crystal & case & functional & remark & result \\
\hline
amorphous Si$_{3}$N$_{4}$, surface groups: 4.3 NH$_{2}$/nm² + 4.3 NH/nm² & reaction N-H* + HfCp(OMe)3 → N-Hf(C5H5)(OMe)2* + MeOH (HfCp(OMe)3 = (cyclopentadienyl)trimethoxohafnium) at a full inhibitor layer of acetylacetone (enol) (bound by Hacac + NH2* → C5H7O2* + NH3; 3.4 per nm²), cell footprint 1.16 nm², gas pressure set to 10 Pa & transition-state theory on optB88-vdW//r2SCAN+rVV10 & not checked against measurements; from a constrained structure, not a true saddle; its edge-sharing tetrahedra may be unusually reactive; one patch of a glass that a learned potential made; the final products' energy is unknown; the slab has a lower form; with estimated vibrations & lg(r$_{net}$ / s⁻¹) per site, competing pathways excluded, T = 150 °C -48.1; lg(r$_{net}$ / s⁻¹) per site, competing pathways excluded, T = 250 °C -40.0; lg(r$_{net}$ / s⁻¹) per site, competing pathways excluded, T = 350 °C -34.4 \\
amorphous HfO$_{2}$ with 6.7 OH/nm² & reaction O-[C3H9Si]* + Hf(NMe2)4 → O-Hf(NMe2)3* + [C3H9Si]NMe2 (Hf(NMe2)4 = tetrakis(dimethylamido)hafnium) at a full inhibitor layer of chlorotrimethylsilane (bound by SiMe3Cl + H* → SiC3H9* + HCl; 2.5 per nm²), cell footprint 1.19 nm², gas pressure set to 10 Pa & transition-state theory on rev-vdW-DF2//r2SCAN+rVV10 & not checked against measurements; an unconfirmed saddle; one patch of a glass that a learned potential made; other bonds change too; with estimated vibrations & lg(r$_{net}$ / s⁻¹) per site, competing pathways excluded, T = 150 °C -22.8; lg(r$_{net}$ / s⁻¹) per site, competing pathways excluded, T = 250 °C -19.9; lg(r$_{net}$ / s⁻¹) per site, competing pathways excluded, T = 350 °C -18.0 \\
Cu$_{2}$O(100) with 5.6 bridging OH/nm² (model of native copper oxide) & reaction O-H* + HfCp2Me2 → O-Hf(C5H5)2Me* + CH4 (HfCp2Me2 = bis(cyclopentadienyl)dimethylhafnium), cell footprint 1.43 nm², gas pressure set to 10 Pa & transition-state theory on optB88-vdW//r2SCAN+rVV10 & r2SCAN+rVV10 missed its lab check on sticking probabilities & lg(r$_{net}$ / s⁻¹) per site, competing pathways excluded, T = 150 °C 3.3; lg(r$_{net}$ / s⁻¹) per site, competing pathways excluded, T = 250 °C 2.2; lg(r$_{net}$ / s⁻¹) per site, competing pathways excluded, T = 350 °C 1.5; lg(r$_{net}$ / s⁻¹) per site, competing pathways excluded, T = 450 °C 1.0 \\
bare C54 TiSi$_{2}$(001) surface & reaction MoOF4 → MoF4* + O* (with further changes of bonds), cell footprint 1.57 nm², gas pressure set to 10 Pa & transition-state theory on rev-vdW-DF2//r2SCAN+rVV10 & this method missed its lab check on sticking probabilities; a higher saddle may lie on the way; a lower path may exist; a lower, reacted state exists; a structure isn't fully relaxed; its electronic state is in doubt; other bonds change too; the slab has a lower form; with estimated vibrations & lg(r$_{net}$ / s⁻¹) per site, competing pathways excluded, T = 150 °C 4.3; lg(r$_{net}$ / s⁻¹) per site, competing pathways excluded, T = 250 °C 4.2; lg(r$_{net}$ / s⁻¹) per site, competing pathways excluded, T = 350 °C 4.2; lg(r$_{net}$ / s⁻¹) per site, competing pathways excluded, T = 450 °C 4.2 \\
amorphous SiO$_{2}$ with 4.1 OH/nm² & reaction [CHO2]* + MoCl5 → Cl* + [CHO2]MoCl4 at a full inhibitor layer of HCOOH (bound by HCOOH + OH* → CHO2* + H2O; 4.1 per nm²), less one molecule per cell,, cell footprint 1.45 nm², gas pressure set to 10 Pa & transition-state theory on rev-vdW-DF2//r2SCAN+rVV10 & not checked against measurements; a higher saddle may lie on the way; an unconfirmed saddle; one patch of a glass that a learned potential made; the separated products may be too high; the slab has a lower form; with estimated vibrations & lg(r$_{net}$ / s⁻¹) per site, competing pathways excluded, T = 250 °C -4.9; lg(r$_{net}$ / s⁻¹) per site, competing pathways excluded, T = 400 °C -4.2; lg(r$_{net}$ / s⁻¹) per site, competing pathways excluded, T = 550 °C -3.7 \\
bare (110) face of tungsten & reaction MoO2Cl2 → MoOCl2* + O* at a full inhibitor layer of acetylacetone (enol) (bound by Hacac → C5H7O2* + ½ H2; 2.7 per nm²), cell footprint 1.48 nm², gas pressure set to 10 Pa & transition-state theory on r2SCAN+rVV10 & not checked against measurements; from a constrained structure, not a true saddle; the rate leaves out the wait in a deeper state, so may be far too fast; the top may be a constrained point on the way into the layer; with estimated vibrations & lg(r$_{net}$ / s⁻¹) per site, competing pathways excluded, T = 250 °C 0.7; lg(r$_{net}$ / s⁻¹) per site, competing pathways excluded, T = 400 °C 0.4; lg(r$_{net}$ / s⁻¹) per site, competing pathways excluded, T = 550 °C 0.3 \\
bare (0001) face of ruthenium & reaction Hf(NEtMe)4 → C12H31HfN4* + H* (by C-H scission; Hf(NEtMe)4 = tetrakis(ethylmethylamido)hafnium) at a full inhibitor layer of 3-hexyne (bound by hexyne → C6H9* + ½ H2; 3.2 per nm²), cell footprint 1.57 nm², gas pressure set to 10 Pa & transition-state theory on optB88-vdW//r2SCAN+rVV10 & not checked against measurements; assumes that the H is carried off; with estimated vibrations & lg(r$_{net}$ / s⁻¹) per site, competing pathways excluded, T = 150 °C -18.7; lg(r$_{net}$ / s⁻¹) per site, competing pathways excluded, T = 250 °C -16.5; lg(r$_{net}$ / s⁻¹) per site, competing pathways excluded, T = 350 °C -14.9 \\
TiN(111) capped by 1 ML O in the next-layer N positions, with one in three O bearing H & reaction O-H* + HfCl4 → O-HfCl3* + HCl, cell footprint 0.93 nm², gas pressure set to 10 Pa & transition-state theory on optB88-vdW//r2SCAN+rVV10 & r2SCAN+rVV10 missed its lab check on sticking probabilities; a higher saddle may lie on the way; includes a surface proton's move; other bonds change too & lg(r$_{net}$ / s⁻¹) per site, competing pathways excluded, T = 150 °C 4.2; lg(r$_{net}$ / s⁻¹) per site, competing pathways excluded, T = 250 °C 4.1; lg(r$_{net}$ / s⁻¹) per site, competing pathways excluded, T = 350 °C 4.1; lg(r$_{net}$ / s⁻¹) per site, competing pathways excluded, T = 450 °C 4.0 \\
bare (111) face of copper & reaction Hf(OtBu)4 → Hf(OtBu)3* + OtBu* (Hf(OtBu)4 = tetrakis(tert-butoxo)hafnium) at a full inhibitor layer of butanethiol (bound by BuSH → C4H9S* + ½ H2; 6.1 per nm²), less one molecule per cell,, cell footprint 1.48 nm², gas pressure set to 10 Pa & transition-state theory on optB88-vdW//r2SCAN+rVV10 & not checked against measurements; a surface atom is drawn up, over an unknown barrier; from a constrained structure, not a true saddle; the final products' energy is unknown; with estimated vibrations & lg(r$_{net}$ / s⁻¹) per site, competing pathways excluded, T = 150 °C -41.5; lg(r$_{net}$ / s⁻¹) per site, competing pathways excluded, T = 250 °C -34.4; lg(r$_{net}$ / s⁻¹) per site, competing pathways excluded, T = 350 °C -29.6 \\
amorphous Al$_{2}$O$_{3}$ with 7.2 OH/nm² & reaction O-H* + Ru(EtCp)(dmpd) → O-Ru(dmpd)* + EtCpH (Ru(EtCp)(dmpd) = (2,4-dimethylpentadienyl)(ethylcyclopentadienyl)ruthenium), cell footprint 1.11 nm², gas pressure set to 10 Pa & transition-state theory on r2SCAN+rVV10 & this method missed its lab check on sticking probabilities; crowded by its periodic images; one patch of a glass that a learned potential made; the slab has a lower form; with estimated vibrations & lg(r$_{net}$ / s⁻¹) per site, competing pathways excluded, T = 150 °C -17.9; lg(r$_{net}$ / s⁻¹) per site, competing pathways excluded, T = 250 °C -14.4; lg(r$_{net}$ / s⁻¹) per site, competing pathways excluded, T = 350 °C -12.1; lg(r$_{net}$ / s⁻¹) per site, competing pathways excluded, T = 450 °C -10.4 \\
amorphous Ta$_{2}$O$_{5}$ with 4.7 OH/nm² & reaction C5H13O2Si* + H* → C3H8 + C2H6O2Si* at a full inhibitor layer of trimethoxy(propyl)silane (bound by Si(nPr)(OMe)3 + H* → SiC5H13O2* + CH4O; 1.6 per nm²), 1.27 nm² periodic slab model & transition-state theory on ωB97M-V//r2SCAN+rVV10 & r2SCAN+rVV10 missed its lab check on layers' densities and losses; one patch of a glass that a learned potential made; the loss may only thin the layer; the slab has a lower form; with estimated vibrations & lg(r$_{net}$ / s⁻¹) per site, competing pathways excluded, T = 150 °C -10.1; lg(r$_{net}$ / s⁻¹) per site, competing pathways excluded, T = 250 °C -5.7; lg(r$_{net}$ / s⁻¹) per site, competing pathways excluded, T = 350 °C -2.6; lg(r$_{net}$ / s⁻¹) per site, competing pathways excluded, T = 450 °C -0.4 \\
amorphous TiO$_{2}$ with 4.1 OH/nm² & reaction [C5H5N]H* + HfCl4 → [C5H5N]HfCl3* + HCl at a full inhibitor layer of pyridine (bound by pyridine + H* → C5H6N*; 1.4 per nm²), less one molecule per cell,, cell footprint 1.46 nm², gas pressure set to 10 Pa & transition-state theory on rev-vdW-DF2//r2SCAN+rVV10 & not checked against measurements; one patch of a glass that a learned potential made; with estimated vibrations & lg(r$_{net}$ / s⁻¹) per site, competing pathways excluded, T = 150 °C -19.3; lg(r$_{net}$ / s⁻¹) per site, competing pathways excluded, T = 250 °C -13.1; lg(r$_{net}$ / s⁻¹) per site, competing pathways excluded, T = 350 °C -8.9 \\